Calculated properties

Compound, Case, Method, Remark, Outward kinetic energy left to the P once it has escaped (estimated after a recoil of 7.278 eV) [eV], Outward kinetic energy left to the P once it has escaped (estimated after a recoil of 7.678 eV) [eV], Outward kinetic energy left to the P once it has escaped (estimated after a recoil of 8.7 eV) [eV]
clean InP(110) surface, "recoil ejection of P from the surface, kick 25° from the outward normal at a random open azimuth to the P atom, which has 3 P-In bonds to the surface and lies 0.01 Å below the highest atom, 1.47 nm² cell at 0 K", r²SCAN molecular dynamics, not checked against measurements, 0.03, 0.40, 1.36